With r2SCAN meta-GGA, we obtain for Hg2Mg2SF6 (Fd-3m) an E_f of -2.62 eV atom⁻¹. Calculations on ZrCs2Se3 (Cmcm) with DFT (PBE) yield an E_f of -1.41 eV atom⁻¹. Calculations on Nb3CAs2 (P63/mmc) with DFT (PBE) yield an E_f of -0.69 eV atom⁻¹. Calculations on Ni4Nb3Sb4 (Pmm2) (spin-restricted) with r2SCAN meta-GGA yield an E_f of -0.27 eV atom⁻¹. With r2SCAN+rVV10, we obtain for CuYOSe (P4/mmm) an E_f of -2.18 eV atom⁻¹. Calculations on calcium tetrafluoroberyllate (I41/amd) with r2SCAN meta-GGA yield an E_f of -3.91 eV atom⁻¹. With DFT (PBE), we obtain for PtSrSi3 (I4mm) an E_f of -0.66 eV atom⁻¹. With r2SCAN meta-GGA, we obtain for PbHgBa (P3m1) an E_f of -0.63 eV atom⁻¹. With r2SCANh, we obtain for ordered Hf0.75Ti0.25O2 (I-42m) an E_f of -3.68 eV atom⁻¹. With r2SCAN meta-GGA, we obtain for LuZrFe4 (F-43m) an E_f of -0.16 eV atom⁻¹. Calculations on BiSnNa (P63mc) (spin-restricted) with r2SCAN meta-GGA yield an E_f of -0.23 eV atom⁻¹. Calculations on TaCu2NaSe4 (Ama2) (spin-restricted) with DFT (PBE) yield an E_f of -0.65 eV atom⁻¹. Calculations on W2HI2Br3 (Ama2) with r2SCAN+U+rVV10 yield an E_f of -0.32 eV atom⁻¹. Calculations on GaMg2Y (Cmcm) with r2SCAN meta-GGA yield an E_f of -0.32 eV atom⁻¹. Calculations on NiCaSbH (Pnma) with r2SCAN meta-GGA yield an E_f of -0.61 eV atom⁻¹. Calculations on Gd2BeO4 (P21/c) with r2SCAN meta-GGA yield an E_f of -3.46 eV atom⁻¹. With r2SCAN+rVV10, we obtain for NaPt3Tl2 (P63/mmc) an E_f of -0.19 eV atom⁻¹. Calculations on HfI2Br2 (P2/c) with r2SCAN+rVV10 yield an E_f of -1.29 eV atom⁻¹. With HSEsol, we obtain for ferroelectric α-K2ZnBr4 (P21) an E_f of -1.54 eV atom⁻¹. Calculations on Th2YSiN5 (Pna21) with r2SCAN meta-GGA yield an E_f of -1.76 eV atom⁻¹. With r2SCAN meta-GGA, we obtain for Lu4C3 (I-43d) an E_f of -0.50 eV atom⁻¹. With r2SCAN+rVV10, we obtain for AuAl5Po8 (P-42m) an E_f of -0.21 eV atom⁻¹. Calculations on MnBa2TeO6 (Fm-3m) with HSE06 hybrid DFT yield an E_f of -2.17 eV atom⁻¹. Calculations on CuMgMn4Ge2O12 (P1) with r2SCAN meta-GGA yield an E_f of -1.94 eV atom⁻¹. Calculations on FeBaSi2O6 (I4/mmm) with r2SCAN meta-GGA yield an E_f of -2.79 eV atom⁻¹. With r2SCAN+U, we obtain for CrLa2O4 (I4/mmm) an E_f of -3.26 eV atom⁻¹. Calculations on PdPb2Br6 (P21/c) with r2SCAN+rVV10 yield an E_f of -0.78 eV atom⁻¹. Calculations on MnHgTeO6 (P312) with r2SCAN+U yield an E_f of -1.27 eV atom⁻¹. Calculations on MnCs2I4 (Pnma) with r2SCAN+U+rVV10 yield an E_f of -1.40 eV atom⁻¹. Calculations on K2NaCo(CN)6 (Fm-3m) (no spin) with r2SCAN+rVV10 yield an E_f of -0.15 eV atom⁻¹. Calculations on LaKTe2 (R-3m) with HSE06 hybrid DFT yield an E_f of -1.71 eV atom⁻¹. With r2SCAN meta-GGA, we obtain for BiCdBaSb (I4/mmm) an E_f of -0.74 eV atom⁻¹.